wurtzite GaN, Al–Cd complex (Al_Ga–Cd_Ga), charge 0, spin 1/2, about Cs symmetry, nucleus: Ga with 4 N at 1.94 to 1.95 Å, 1.95 Å from the atom with the most spin; HSE06 (remark: the isotropic part lacks core polarization); A_iso(⁶⁹Ga) -86.6 MHz; ⁶⁹Ga anisotropic hyperfine parameter b (A∥ = a + 2b) 1.82 MHz
beta-Ga2O3 (#12), S–S complex (S_O–S_O), charge +1, spin 1/2, on the O site with 3 Ga at a mean 1.91 Å and the O site with 3 Ga at a mean 1.91 Å, about Ci symmetry, nucleus: Ga with 3 O at 1.81 to 1.83 Å and 1 S at 2.22 Å, 2.22 Å from the atom with the most spin, mean of 2 alike; PBEsol on HSE06 geometries (remark: this charge is never the stable one; the isotropic part lacks core polarization); A_iso(⁶⁹Ga) -22.7 MHz; ⁶⁹Ga anisotropic hyperfine parameter b (A∥ = a + 2b) -0.91 MHz